{"compound": "cubic perovskite strontium germanate", "method": "r2SCANh", "isotropic shear modulus [GPa]": 141, "isotropic Young's modulus [GPa]": 344, "ν (polycrystalline)": 0.216, "elastic stiffness c11 [GPa]": 346, "elastic stiffness c12 [GPa]": 130, "elastic stiffness c13 [GPa]": 130}
{"compound": "C15 HfCo2", "space_group": "Fd-3m", "method": "r2SCAN0", "remark": "in its own antiferromagnetic order", "magnetic moment [μB/atom]": 0.00}